amorphous SiC:H with a hydrogen content of 42 at.% (simulation cell Si40C44H60), reaction Si-H + H2S → Si-SH + H2 of one molecule with one Si-H bond, one site selected for low final-state energy, d(Si–H) = 1.49 Å, attacked Si with 1 H and 3 C neighbors, leaving H with 1 Si / r2SCAN on r2SCAN+rVV10 geometries (remark: not checked against measurements; the glass is a bond-switching model) / energy of the molecule beside the bond before it reacts (relative to the free gas and the empty glass): 0.99 eV
densified amorphous SiO2, reaction Si-O + H2 → Si-H + H-O of one molecule with one Si-O bond, at one 1.65 Å bond picked for a low product, with the attacked Si bonded to 4 O, and the leaving O to 2 Si at an angle of 124° to the bond / PBE0-D3(BJ) on r2SCAN+rVV10 geometries (remark: not checked against measurements; the glass is a bond-switching model) / energy of the molecule beside the bond before it reacts (relative to the free gas and the empty glass): 0.19 eV
amorphous Zn2SiO4, reaction Zn-O + H2 → Zn-H + H-O of one molecule with one Zn-O bond, at one 2.07 Å bond picked as typical, with the attacked Zn bonded to 5 O, and the leaving O to 1 Si and 3 Zn at angles of 96°, 117° and 121° to the bond / PBE0-D3(BJ) on r2SCAN+rVV10 geometries (remark: not checked against measurements; a learned potential made the glass; the search is unsure in glasses with a metal) / energy of the molecule beside the bond before it reacts (relative to the free gas and the empty glass): 0.76 eV
silicon-rich amorphous SiN:H network in which H makes up 13% of the atoms (Si52N56H16 cell), reaction Si-H + H2 → Si-H + H2 of one molecule with one Si-H bond, typical Si–H bond (1.46 Å), Si coordinated by 1 H + 2 N + 1 Si, leaving H bonded to 1 Si / r2SCAN on r2SCAN+rVV10 geometries (remark: not checked against measurements; the glass is a bond-switching model) / energy of the molecule beside the bond before it reacts (relative to the free gas and the empty glass): 0.16 eV
amorphous Hf2Si2O5N2, reaction Si-O + NH3 → Si-NH2 + H-O of one molecule with one Si-O bond, at one 1.65 Å bond picked as typical, with the attacked Si bonded to 2 O and 2 N, and the leaving O to 1 Si and 2 Hf at angles of 85° and 133° to the bond / PBE0-D3(BJ) on r2SCAN+rVV10 geometries (remark: not checked against measurements; a learned potential made the glass; other bonds change too; the search is unsure in glasses with a metal; includes a lasting rearrangement of the glass) / energy of the molecule beside the bond before it reacts (relative to the free gas and the empty glass): 0.83 eV